{"formula": "GeMg₂S₄", "sg": "P3̄m1, No. 164", "xc": "HSE06", "calculated band gap [eV]": 2.8}